Sn₅Te₇ [C2/m], interstitial Br
functional: r²SCAN+rVV10
ΔV on adding one Br atom: 92.5 Å^3
change in the cell's net magnetic moment due to a single bromine interstitial: 0.00 μ_B

La₂ZnO₄ [Pnma], interstitial Br
functional: r²SCAN
ΔV on adding one Br atom: 17.4 Å^3
change in the cell's net magnetic moment due to a single bromine interstitial: 1 μ_B